{"formula": "clean Ru(0001) vs. β-Si3N4(0001) (6.0 OH/nm², 6.0 NH/nm²)", "case": "initial uptake of bis(ethylcyclopentadienyl)ruthenium after the inhibitor acetylacetone (enol) (100 Pa; a layer with a one-molecule gap in each cell wherever it stays), p_precursor = 10 Pa", "xc": "transition-state theory on optB88-vdW//r2SCAN+rVV10 (no better than guessing on published processes)", "remark": "r2SCAN+rVV10 missed its lab check on sticking probabilities; first steps on ideal surfaces, not a film's selectivity; the slab has a lower form; this approach missed its lab check on selectivity; uptake on Ru(0001) may be too high", "log10(rate on Ru(0001) / rate on hydroxylated Si3N4) at 150 °C": 19.0, "log10(rate on Ru(0001) / rate on hydroxylated Si3N4) at 250 °C": 14.5, "log10(rate on Ru(0001) / rate on hydroxylated Si3N4) at 350 °C": 11.2}